First-principles data

Q: What does rev-vdW-DF2 give for the reaction Al(CH3CH(CH2)CH3)2(MeCp)* → Al(CH3CH(CH2)CH3)(MeCp)* + CH3CH(CH2)CH3* on Al-terminated D023-ZrAl3(110) (remark: this method missed its lab check)?
A: The forward activation barrier from the adsorbed reactant is 0.06 eV and the apparent activation barrier, referenced to the gas-phase reactant is -1.29 eV.

Task: estimate the DFT (r2SCAN) result for a N interstitial defect in trigonal Ni₂Al₃ (space group P-3m1) (another low site, N next to 4 Al and 1 Ni, 1.58 Å from the nearest ideal Ni site).
Answer: Bader charge on N -2.24 e and N Bader volume 14.0 Å^3

Task: estimate the r²SCAN+rVV10 result for the band of the bend of OH bonded to three Hf (the higher in wavenumber of 2 such; one mode per cell) at the reacting site after the step N-H* + HfCl4 → N-HfCl3* + HCl on aminated monoclinic HfO2(001), with 3.8 bridging NH2 and 3.8 bridging OH per nm² (1.1 nm² cell) (remark: not checked against measurements; the product may have lower forms).
Answer: infrared intensity I⊥ (per cell, field perpendicular to the surface plane) 0.8 km/mol

Task: estimate the DFT (r2SCAN) result for Ni at the Σ9 (221)[1-10] symmetric tilt grain boundary in fcc Rh (1.15 solute atoms per nm²) (remark: this method missed its lab check).
Answer: segregation energy at the most favorable segregation site, referenced to the lowest-energy bulk Rh site (negative means segregation is favorable) -0.10 eV

Q: What does harmonic transition-state theory on RPBE//rev-vdW-DF2 give for the surface reaction between Al(CH₃)₃F* and PtF₅* giving Al(CH₃)₂F* and Pt(CH₃)F₅* on platinum (111) (remark: a bond is so stretched that an adsorbate may be little more than its pieces; only an estimate, as no saddle converged)?
A: The log₁₀(k_−1/s⁻¹), reverse step, per site with θ = 1 for each reacting adsorbate, T = 300 °C is -5.8.

Q: What does ωB97M-V/C-PCM//B3LYP-D4 give for the breaking of the Ta-O bond in a cluster model of Ta₂O₅, TaO(OH)₂-OTaO(OH)₂, on reaction with H₃PO₄ in the aqueous phase (6 further explicit waters, etchant at 1 mol/L, an alternative to the lowest path found, a path on which the metal first binds the new group) (remark: this method missed its lab check; the metal has fewer neighbors than in many solids, so may react far more easily than its film; the metal may hold too few waters; ωB97M-V's barriers on metals are below measured ones; forms with a further bridge, which can be much lower, were left out)?
A: The free energy of activation ΔG_act (25 °C, max. rise from reactants or any prior minimum) is 77.5 kJ mol⁻¹.

Task: estimate the CCSD(T)//ωB97X-D3(BJ) result for Co(CO)(N₂)⁻ formation through loss of neutral NO in DEA to gaseous Co(CO)(NO)(N₂) (remark: not checked against measurements; some of this molecule's thresholds have a large triples correction).
Answer: thermochemical onset at 0 K 1.22 eV

Task: estimate the HSE06 on r²SCAN geometries result for an O atom (bonded to 3 In at 2.05 to 2.06 Å) in a-In-Zn-O (cation ratio In:Zn = 5:1) (defect-free, quenched sample 5) (remark: such values missed their lab check; a learned potential made the glass).
Answer: C_Q(¹⁷O) 5.60 MHz

Task: estimate the PBE0-D3(BJ)//ωB97X-D3(BJ) result for the gas-phase oxidative addition Ru(C2H5)Cp(CO) + HF → RuH(C2H5)CpF(CO) (remark: the same calculation in ωB97M-V missed its lab check on activation energies; part of the path wasn't followed, so the barrier may be higher).
Answer: Δ‡H at 298 K (singlet PES, referenced to separated reactants) 84.4 kJ mol⁻¹

Task: estimate the optB88-vdW on rev-vdW-DF2 geometries result for an ordered monolayer of the carboxylic acid C11H5F17O2 (R-COOH → RCOO* + ½ H2, R = 1H,1H,2H,2H-perfluorodecyl) on bare W(110) substrate (2.36 molecules per nm², 1 per cell) (remark: this kind of calculation missed its lab check; such changes were mostly too negative; noisy by about 0.05 eV; a carboxylate has bent over, and binds through its carbon too).
Answer: ΔΦ -0.05 eV

Q: What does optB88-vdW//rev-vdW-DF2 give for Ir(CO)3 adsorbed on Ir(100) (remark: the same calculation in rev-vdW-DF2 missed its lab check)?
A: The formation energy taking Ir(s), CH₄(g), H₂O(g) and H₂(g) as the reference states is 2.62 eV.

Task: estimate the DD-r²SCAN result for a pair made of a substitutional Sc impurity at the Hf site and a substitutional W impurity at the Hf site in HZO (space group Pc) (an ordered alloy, in its lowest form at each charge) (remark: not checked against measurements).
Answer: acceptor ionization energy (0/-) 3.92 eV, dε(0/-1)/dP, referenced to the VBM 15 meV/GPa and pressure dependence of the (0/-1) level depth below EC, d(EC − ET)/dP -2 meV/GPa

Q: What does transition-state theory on RPBE//r²SCAN+rVV10 give for the ligand transfer F* + BF2Cl → Cl* + BF3, which hands Cl to a top La atom (originally bonded to 9 F) on LaF3(0001) (1.33 nm² cell) (remark: r2SCAN+rVV10 missed its lab check on barriers; a higher saddle may lie on the way; a lower path may exist)?
A: The log10 of the surface reaction rate constant in s⁻¹ at 150 °C, from the adsorbed state is 11.6, the log10 of the surface reaction rate constant in s⁻¹ at 250 °C, from the adsorbed state is 11.9 and the log10 of the surface reaction rate constant in s⁻¹ at 350 °C, from the adsorbed state is 12.2.

Q: What does harmonic transition-state theory on RPBE//rev-vdW-DF2 give for the reaction Ti(N(CH3)2)3(Cp)* + H* → Ti(N(CH3)2)3* + CpH* on Si-terminated C54-TiSi2(111) precovered with 13.2 H per nm² (1.82 nm² cell) (remark: the surface itself rearranges; the layer rearranges into a lower form than its reference; the layer has a lower arrangement that the search missed; the search may have missed a lower arrangement of the layer; may include a further rebuilding of the surface; the barrier may be too low, as DFT didn't follow the whole path; only an estimate, as no saddle converged; may be too fast, as any rise to the separated fragments isn't counted)?
A: The common logarithm of the rate constant of the forward reaction in s⁻¹ per site, at 200 °C and unit coverages is -4.6, the common logarithm of the rate constant of the forward reaction in s⁻¹ per site, at 300 °C and unit coverages is -1.6 and the common logarithm of the rate constant of the forward reaction in s⁻¹ per site, at 400 °C and unit coverages is 0.5.

Q: What does rev-vdW-DF2 give for H₂O₂* + Cl* → OOH* + HCl* on Co(0001) (remark: this method missed its lab check; only an estimate, as no saddle converged; a reactant or product has no intact minimum)?
A: The activation barrier with respect to the separately adsorbed reactants is 1.15 eV.

Task: estimate the ωB97X-V result for the reactant complex (RC) for ReCl₅ + (CH₃)₃CNH₂ → Re((CH₃)₃CNH)Cl₄ + HCl (protolysis, gas phase) (triplet).
Answer: d(Re–Cl) for the bond broken by the reaction 2.27 angstrom, Mayer bond index of the Re-Cl bond that the reaction cleaves 1.09, d(H–N) for the bond broken by the reaction 1.02 angstrom, Mayer bond index of the H-N bond that the reaction cleaves 0.95, distance between the Re and N atoms that become bonded in the reaction 2.25 angstrom and Mayer bond index of the Re-N bond that the reaction creates 0.47

Task: estimate the HISS + transition-state theory with a kT/h prefactor result for an O vacancy near the interface of SiO₂ on Si₀.₇₅Ge₀.₂₅(001) strained to Si (0.9 Å into the Si0.75Ge0.25 from interface 1, total charge 0, reaction: Si-Si + H2O → Si-OH + H-Si) (remark: one path at one site in one model; the bonds that change differ from those named; the reactants have a lower arrangement; not checked against measurements).
Answer: log10 of the ZPE-corrected forward rate constant in s⁻¹ at 125 °C 9.8 and log10 of the ZPE-corrected forward rate constant in s⁻¹ at 400 °C 11.3

Q: What does rev-vdW-DF2 give for the (10-11) face of ruthenium with one fluorine atom incorporated substitutionally in its first atomic layer (F relaxes off the site) (remark: this method missed its lab check on pure metals)?
A: The incorporation energy of F in place of Ru (F supplied by gaseous HF minus ½ H₂, displaced atom going to crystalline Ru) is 0.19 eV and the impurity segregation energy, E(this site) − E(same site type 4.4 Å deep) is -4.27 eV.

Task: estimate the harmonic transition-state theory on optB88-vdW//rev-vdW-DF2 result for CH₃OH(a) → CH₃O(a) + H(a) on the Mo(321) surface with a preadsorbed chlorine density of 7.2 atoms/nm² (1.11 nm² cell) (remark: the same calculation in rev-vdW-DF2 missed its lab check on clean surfaces' barriers).
Answer: log10 of the forward rate constant in s⁻¹ at 200 °C 11.3, log10 of the forward rate constant in s⁻¹ at 300 °C 11.6, log10 of the forward rate constant in s⁻¹ at 400 °C 11.9 and log₁₀(k_−1/s⁻¹), reverse step, per site with θ = 1 for each reacting adsorbate, T = 300 °C 0.9

Task: estimate the rev-vdW-DF2 result for an individual indium atom adsorbed on Si(111) whose outermost atoms are each terminated by one chlorine atom (remark: the same calculation in r2SCAN+rVV10 missed its lab check on metal adatoms).
Answer: E_ads (vs. isolated atom, negative = bound) -1.593 eV

Task: estimate the LAK on r²SCAN geometries result for a Ga atom (bonded to 5 O; 3.46 Å from the defect) at an O vacancy (charge 0; the missing O was bonded to 2 Ga and 1 Zn; nearest metals Ga at 1.2 Å, Ga at 1.7 Å, Zn at 2.7 Å, Ga at 3.1 Å and Zn at 3.3 Å) in a-Ga-Zn-O (cation ratio Ga:Zn = 1:1) (remark: such values missed their lab check; a learned potential made the glass).
Answer: nuclear quadrupole coupling constant C_Q of ⁷¹Ga 10.0 MHz

Q: What does r²SCAN+rVV10 give for the band of the umbrella of CH3 bonded to Si (3 modes per cell) at the reacting site before the step O-SiMe3* + MgCp2 → O-Mg(C5H5)* + Si(C5H5)Me3 (earlier: SiMe3(NMe2) binds at O-H and loses NMe2 as HNMe2) on hydroxylated (101) face of α-cristobalite SiO₂ with 4.9 OH nm⁻² present as single silanols (1.6 nm² cell) (remark: not checked against measurements)?
A: The infrared intensity I⊥ (per cell, field perpendicular to the surface plane) is 18 km/mol.

Q: What does r²SCAN on HSE06 geometries give for a pair made of a substitutional N impurity at the O site and a H interstitial defect in periclase (magnesium oxide) (charge +1, spin 1/2, about Cs symmetry, nucleus: H with 1 N at 1.02 Å and 3 Mg at 1.89 to 1.94 Å, part of the defect, 1.02 Å from the atom with the most spin)?
A: The ¹H isotropic hyperfine coupling constant is -40.9 MHz, the T(¹H) (A∥ = A_iso + 2T) is 22.1 MHz and the Voronoi atomic spin population ρ is 0.037 electrons.

Task: estimate the r²SCAN with HSE06 band edges + a polaron self-interaction correction result for Li on B's site in Al7BN8 (space group Cm) (an ordered alloy) (remark: such peaks were too low in GaN).
Answer: Eem (radiative e⁻ capture, initial charge -1) 2.59 eV

Q: What does r²SCAN-D4/SMD//B3LYP-D4 give for the aqueous cleavage of the Si-Si bond of SiF3-SiH2F (a cluster model of silicon) by HF2⁻ (3 further explicit waters, etchant at 1 mol/L, associative path) (remark: this method missed its lab check; the change with temperature is unreliable)?
A: The log10 of the Eyring rate constant per bond (s⁻¹) at 80 °C and 1 M etchant is 4.8.

Q: What does PBE0-D3(BJ)//ωB97X-D3(BJ) give for the gas-phase ligand-exchange reaction NbH₃F₂ + BH₃ → NbH₄F + BH₂F (remark: not checked against measurements)?
A: The ΔH of reaction at 298 K is 79.4 kJ mol⁻¹.

Q: What does DFT (r2SCAN) give for an O atom (bonded to 4 In; 2.79 Å from the defect) at an O vacancy (charge 0; the missing O was bonded to 4 In; nearest metals In at 1.7 Å, In at 2.0 Å, In at 2.3 Å, In at 2.7 Å and In at 3.4 Å) in amorphous In₂O₃ (remark: not checked against measurements; a learned potential made the glass; with the core hole its sign may differ)?
A: The initial-state ΔBE(O 1s) vs. the O mean in the defect-free film is 0.60 eV and the O 1s BE shift (initial state only, same atom, defective minus pristine) is 0.06 eV.

Q: What does DFT-PBEsol give for the band of the symmetric N-C stretch of CH3 bonded to N (one mode per cell) at the reacting site after the step SiMe3(NMe2) → SiMe3* + NMe2* on bare Ag(111) (1.2 nm² cell) (remark: the product may have lower forms)?
A: The mean length of the bonds involved in the stretch is 1.453 angstrom.

Task: estimate the DFT (r2SCAN) result for a pair made of a substitutional As impurity at the Si site and a vacant Si site in 4H-silicon carbide (on the hexagonal site of Si and the quasi-cubic site of Si, net spin 2 μB at charge +1 and 3 μB at charge 0, in a metastable form at charge +1) (remark: the same atoms are lower as another defect; may be a broken-symmetry spin state; the spin is unsure; such values missed their lab check).
Answer: Franck–Condon energy EFC in final charge state +1, from the ground-state geometry of initial charge state 0 0.24 eV, S (q = +1, from the q = 0 geometry) 3.9, ħΩ (charge +1, +1/0 configuration coordinate) 46 meV, Franck–Condon energy EFC in final charge state 0, from the ground-state geometry of initial charge state +1 0.23 eV, S (q = 0, from the q = +1 geometry) 3.9 and ħΩ (charge 0, +1/0 configuration coordinate) 45 meV

Q: What does DFT (r2SCAN) give for a C interstitial defect in sapphire (aluminum oxide) (in the lowest form on its migration path) (remark: depends on the cell's size; a rival form or path lies close; an unsure charge correction; not checked against measurements)?
A: The V_rel (q = +4, EF = VBM) is 13.7 Å^3 and the defect relaxation volume in charge state +4 at EF = E_CBM is 45.5 Å^3.

Q: What does LAK on r²SCAN geometries give for a Zn atom (bonded to 4 O; 3.57 Å from the defect) at an O vacancy holding two H (charge 0; as two H on metals; the missing O was bonded to 1 In and 3 Zn; nearest metals Zn at 1.8 Å, In at 1.8 Å, Zn at 2.2 Å, Zn at 2.7 Å and In at 3.2 Å) in a-In-Zn-O (cation ratio In:Zn = 1:2) (remark: such values missed their lab check; a learned potential made the glass)?
A: The ⁶⁷Zn C_Q is 27.3 MHz.

Task: estimate the r²SCAN+rVV10 result for a bilayer of MoSiGeN4 (N-Si-N-Mo-N-Ge-N from the bottom) on MoSi2N4 with its upper layer shifted 7/12 of the cell's long diagonal from AbBcBbA AbBcBbA stacking (sites lettered from the bottom, anions in capitals, strained to a common lattice, AbBcBbA BcCaCcB is at 1/3) (remark: not checked against measurements).
Answer: E_rel vs. AbBcBbA BcCaCcB stacking 7.36 meV per unit cell, vdW gap d_vdW (atomic plane to atomic plane) 3.038 angstrom and potential step ΔV (upper minus lower vacuum) -675.3 mV